| formula | symmetry | method | result |
|---|---|---|---|
| TiLaCaO$_{4}$ | Aem2 | HSE06 | calculated energy band gap 1.73 eV |
| CaTlAsCl$_{6}$ | P312 | r2SCAN+rVV10 | average Bader charge of Tl 0.79 e; average Bader charge of Ca 1.59 e; average Bader charge of As 1.37 e; average Bader charge of Cl -0.63 e |
| PdNbAs$_{2}$ | Pnma | r²SCAN | number of 4p electrons per arsenic atom in filled states 3.5; E$_{F}$-referenced center of mass of the occupied As 4p partial DOS -4.27 eV |
| Ho$_{2}$Te$_{3}$ | Fddd | r2SCAN+rVV10 | number of 5d electrons per holmium atom in filled states 1.9; number of 5s electrons per tellurium atom in filled states 1.7; Te 5s-band center vs. VBM (occupied states) -10.57 eV; number of 5p electrons per tellurium atom in filled states 4.6; Te 5p-band center vs. VBM (occupied states) -2.13 eV |